DFT results

Compound; Symmetry; System; Theory; Remark; Result
ScZrIn (112̄0); P6₃/mmc; terminated by ScZrIn over ScZrIn; r2SCAN; -; work function 3.92 eV
Li₇NbO₆; R3; lithium vacancy, 9b position, fractional coordinates 0.02, 0.73, 0.56; HSE06; "further charges may be stable; The perfect crystal gains by a distortion that a defect or a carrier set off in another calculation, so it is probably unstable at 0 K, and these numbers are for the undistorted form"; "transition level above valence band (0/-1) 0.82 eV; transition level below conduction band (0/-1) 4.54 eV"
cobalt diphosphide; P2₁/c; sulfur on the phosphorus site, Wyckoff 4e, x = 0.34, y = 0.63, z = 0.13; HSE06; -; "transition level above valence band (+1/0) 0.75 eV; transition level below conduction band (+1/0) 0.02 eV"
MnPt0.5Ir0.5; P4/mmm; random alloy; r2SCAN; -; energy of formation -0.58 eV per atom